Calculated properties

Task: estimate the DFT-r2SCAN result for the (110) surface of Ca2Rh3O8 (C2/m) (ending in O over O and Ca).
Answer: outward relaxation of surface O atoms relative to the slab center -0.04 angstrom

Q: What does DFT-r2SCAN give for the (001) facet of pseudo-scheelite CsReO4 (terminated by 2 O, with Cs beneath)?
A: The outward relaxation of surface O atoms relative to the slab center is -0.11 angstrom.

Task: estimate the DFT-r2SCAN result for the (001) facet of CeNiGe2 (Cmcm) (CeNiGe2-terminated, with CeNiGe2 beneath).
Answer: outward relaxation of surface Ce atoms relative to the slab center -0.04 angstrom and outward relaxation of surface Ni atoms relative to the slab center -0.12 angstrom

Task: estimate the DFT-r2SCAN result for the (11-2) facet of BaPt(PO4)2 (C2/m) (O-terminated, with O and O beneath).
Answer: outward relaxation of surface O atoms relative to the slab center -0.14 angstrom